Calculated properties

Sc₃SiS₂ (Immm, no. 71), (011) surface plane, outermost layer half a layer of Sc, subsurface S, Sc and Si / r2SCAN / Δz of surface Sc (positive away from the slab center): -0.35 Å
LaZn₂PN₄ (I-42m, no. 121), (102) surface plane, outermost layer N, subsurface N and LaZn₂P / r2SCAN / Δz of surface N (positive away from the slab center): -0.20 Å
Ba₂TiS₄ (P2₁/m, no. 11), (010) surface plane, outermost layer S, subsurface Ba₂TiS₂ / r²SCAN+rVV10 / Δz of surface S (positive away from the slab center): -0.10 Å
calcium tungsten oxide (P2/c, no. 13), (001) surface plane, outermost layer O, subsurface O / r2SCAN / Δz of surface O (positive away from the slab center): -0.22 Å